According to r2SCAN+rVV10, amorphous Zn–Sn–Ga–Al–O (23.6 at.% Zn, 9 at.% Sn, 5.6 at.% Ga, 4.7 at.% Al and 57.1 at.% O) (remark: a learned potential made the glass) has an average BEC of Al of 2.82 e, an average BEC of Ga of 2.95 e, an average BEC of O of -2.02 e, an average BEC of Sn of 3.91 e and an average BEC of Zn of 2.12 e.

According to DFT (r2SCAN), Br(O) in amorphous Hf₂Si₂N₂O₅ (site-averaged) (remark: the same calculation in HSE06 failed its lab check in oxides; a learned potential made the glass) has a donor level (+/0) above Ev of 2.55 eV, an acceptor level (0/-) above Ev of 2.69 eV and a transition level (+/-) above Ev of 2.62 eV.

At the DFT (r2SCAN) level, amorphous Si–Ti–O–N (32.9 at.% Si, 1.7 at.% Ti, 57.5 at.% O and 7.8 at.% N) (remark: a learned potential made the glass) shows a form. energy of -2.642 eV/atom.

According to r2SCAN with HSE06's shift, amorphous Si–Mg–O–N (28.6 at.% Si, 12.8 at.% Mg, 35.7 at.% O and 22.8 at.% N) (remark: a learned potential made the glass) has a calculated optical gap E_opt from Tauc extrapolation of 5.325 eV and a refractive index at 633 nm of 1.741.

At the r2SCAN with HSE06's shift level, amorphous Si–Al–O–N (32.1 at.% Si, 9 at.% Al, 21.2 at.% O and 37.7 at.% N) (remark: a learned potential made the glass) shows a calculated optical gap E_opt from Tauc extrapolation of 5.046 eV and a refractive index at 633 nm of 1.869.

At the r2SCAN+rVV10 level, amorphous Al57Si25Mg18 oxide (remark: a learned potential made the glass) shows an average BEC of Al of 2.75 e, an average BEC of Mg of 2.06 e, an average BEC of O of -1.77 e and an average BEC of Si of 3.08 e.

At the r2SCAN+rVV10 level, amorphous Ti–La–Hf–O (17 at.% Ti, 12.4 at.% La, 6 at.% Hf and 64.6 at.% O) (remark: a learned potential made the glass) shows a Cahill-Pohl minimum thermal conductivity at room temperature of 0.92 W/m·K, a κ_min (Cahill-Pohl, high-T limit) of 1.0 W/m·K, a longitudinal sound velocity of 5.06 km/s and a transverse acoustic velocity of 2.62 km/s.

At the r2SCAN+rVV10 level, amorphous SiC₀.₅₄₄N₀.₂₁₁ (2.736 g/cc) (remark: a learned potential made the glass; this method failed its lab check; its conductivities tend to be low) shows an AF thermal conductivity at 600 K of 1.30 W/m·K.